Computed values

Calculations on an O atom (bonded to 2 In and 2 Zn; 3.42 Å from the defect) at interstitial H (charge +1; as a hydroxyl; nearest metals Ga at 2.3 Å, Ga at 2.5 Å, In at 3.2 Å, Ga at 3.4 Å and In at 3.5 Å) in non-crystalline InGaZnO4 formed by cooling at 270 kelvin per picosecond with r2SCAN (remark: not checked against measurements; a learned potential made the glass; includes a lasting rearrangement of the glass; without the cell's charged background, about 0.2 eV higher per unit of positive charge; with the core hole its sign may differ) yield an initial-state ΔBE(O 1s) vs. the O mean in the defect-free film of 0.38 eV and an initial-state contribution to the O 1s binding energy shift, referenced to the same atom with no defect present of 0.23 eV.